BaMgAg2Al (I-4m2), uniaxial strain ε = +0.5% along [110]
functional: MACE-MPA-0 (machine-learned potential)
E(ε) − E(0): 0.057 meV/atom
applied uniaxial stress (σ > 0 for tension): 0.145 GPa

double perovskite LiLa2TaO6, [100]–[010] shear strain: +2.4%
functional: r2SCAN
E(ε) − E(0): 1.127 meV/atom
shear stress τ: 1.164 GPa

Ag2SnSe3 (Cmc21), (001)-plane biaxial strain: -4.5%, cell clamped out of plane
functional: r2SCAN
E(ε) − E(0): 37.22 meV/atom
average in-plane stress (tensile positive): -4.772 GPa

K4OBr2 (I4/mmm), uniaxial strain ε = +1% along [110]
functional: r2SCAN
E(ε) − E(0): 0.180 meV/atom
applied uniaxial stress (σ > 0 for tension): 0.226 GPa

V5Se4 (I4/m), (001)-plane biaxial strain: +2.25%, cell clamped out of plane
functional: r2SCAN
E(ε) − E(0): 13.17 meV/atom
average in-plane stress (tensile positive): 5.696 GPa

CsMnC3N3 (Fm-3m), uniaxially strained by -2.25% along [111], zero transverse strain
functional: PET-OMat-S (machine-learned potential)
E(ε) − E(0): 2.617 meV/atom
applied uniaxial stress (σ > 0 for tension): -2.367 GPa

ordered Mg0.2Hg0.8S (P3m1), uniaxial strain ε = -3% along [1-100]
functional: MACE-MPA-0 (machine-learned potential)
E(ε) − E(0): 2.987 meV/atom
applied uniaxial stress (σ > 0 for tension): -1.169 GPa

cubic ZnO2, uniaxial strain ε = -1.5% along [111]
functional: r2SCAN
E(ε) − E(0): 1.293 meV/atom
applied uniaxial stress (σ > 0 for tension): -2.699 GPa